First-principles data

Compound & Space group & Case & Method & Result \\
\hline
In3Al4AsP6 & R3m & - & r²SCAN & density ρ 3.680 g/cm3; mean nearest-neighbor separation 2.428 angstrom; a 4.014 angstrom; c-axis lattice parameter 69.19 angstrom; ⟨d⟩ from the P site to its 4 NNs 2.447 angstrom \\
MoW$_{3}$NiSi$_{7}$ & Pmm2, #25 & - & r²SCAN & density ρ 8.128 g/cm3; mean nearest-neighbor separation 2.434 angstrom; a 3.421 angstrom; cell parameter along the b axis 8.371 angstrom; c-axis lattice parameter 6.440 angstrom; ⟨d⟩ from the W site to its 8 NNs 2.558 angstrom \\
VNi$_{3}$ & R$\bar{3}$m, #166 & - & GGA-PBEsol & density ρ 8.735 g/cm3; mean nearest-neighbor separation 2.457 angstrom; a 4.926 angstrom; c-axis lattice parameter 18.48 angstrom; ⟨d⟩ from the V site to its 12 NNs 2.483 angstrom \\
PtRh$_{3}$Cu$_{2}$Al$_{10}$ & Amm2, #38 & - & r²SCAN & density ρ 6.723 g/cm3; mean nearest-neighbor separation 2.548 angstrom; a 5.877 angstrom; cell parameter along the b axis 6.812 angstrom; c-axis lattice parameter 11.11 angstrom; ⟨d⟩ from the Rh site to its 12 NNs 2.708 angstrom \\
CSe2 & P42/mnm & started as P42/mnm & r2SCAN+rVV10 & density ρ 3.151 g/cm3; mean nearest-neighbor separation 1.691 angstrom; a 5.522 angstrom; c-axis lattice parameter 5.875 angstrom; shortest distance between carbon and a neighbouring atom 1.691 angstrom \\
GdPt$_{3}$Ge & P4mm, #99 & - & GGA-PBEsol & density ρ 14.72 g/cm3; mean nearest-neighbor separation 2.507 angstrom; a 4.020 angstrom; c-axis lattice parameter 5.690 angstrom; ⟨d⟩ from the Gd site to its 8 NNs 3.017 angstrom \\
HfV5Cr2 & I4/mmm & - & r²SCAN & density ρ 8.143 g/cm3; mean nearest-neighbor separation 2.610 angstrom; a 6.021 angstrom; c-axis lattice parameter 6.045 angstrom; ⟨d⟩ from the Hf site to its 8 NNs 2.610 angstrom \\
Ti$_{3}$MoAl$_{8}$ & Cm, #8 & - & r²SCAN & density ρ 4.078 g/cm3; mean nearest-neighbor separation 2.684 angstrom; a 7.796 angstrom; cell parameter along the b axis 7.879 angstrom; c-axis lattice parameter 6.345 angstrom; angle β between the conventional lattice vectors a and c 107.9 deg \\
LuLa$_{3}$O & Pm$\bar{3}$m, #221 & - & GGA-PBEsol & density ρ 7.749 g/cm3; mean nearest-neighbor separation 2.744 angstrom; a 5.069 angstrom; ⟨d⟩ from the Lu site to its 12 NNs 3.584 angstrom \\
Cu$_{2}$CdCl$_{4}$ & I$\bar{4}$2m, #121 & - & HSE & density ρ 3.648 g/cm3; mean nearest-neighbor separation 2.381 angstrom; a 5.505 angstrom; c-axis lattice parameter 11.46 angstrom; ⟨d⟩ from the Cd site to its 4 NNs 2.500 angstrom \\
Ti$_{8}$Fe$_{2}$InGa$_{5}$ & I4/mmm, #139 & - & r²SCAN & density ρ 6.508 g/cm3; mean nearest-neighbor separation 2.683 angstrom; a 4.044 angstrom; c-axis lattice parameter 29.89 angstrom; mean distance between the Ti site and its first-shell neighbors 2.877 angstrom \\
Co3RhNi2 & P3m1 & - & GGA-PBEsol & density ρ 9.895 g/cm3; mean nearest-neighbor separation 2.446 angstrom; a 2.518 angstrom; c-axis lattice parameter 12.14 angstrom; ⟨d⟩ from the Rh site to its 12 NNs 2.552 angstrom \\